Calculated properties

α-cristobalite SiO2(101) with a surface OCH3 density of 4.9 nm⁻², surface Si atom (bonded to 4 O; 2.3 Å below the surface's top heavy atom; one of 4 alike) by PBEsol ΔSCF on r²SCAN+rVV10 geometries (remark: its lab check passed, but had no case like this) -> core-level Si 2p3/2 binding energy (from the vacuum level, calibrated to one measured line) 107.23 eV, core-level Si 2p3/2 binding-energy shift (relative to the substrate's own line) -0.16 eV
clean Si(100)-p(2×2) with buckled dimers, surface Si atom (bonded to 3 Si, and to Ta of the adsorbate; 0.3 Å below the adsorbate-free surface's top heavy atom) beside intact adsorbed TaF5, areal coverage of 0.85 per square nanometer by HSE06 ΔSCF on r²SCAN+rVV10 geometries (remark: its lab check passed, but had no case like this; partly dissociated, with a bond stretched by over 18%) -> core-level Si 2p3/2 binding energy (from the vacuum level of the adsorbate-free surface, calibrated to one measured line) 104.08 eV, core-level Si 2p3/2 binding-energy shift (relative to the substrate's own line) -0.21 eV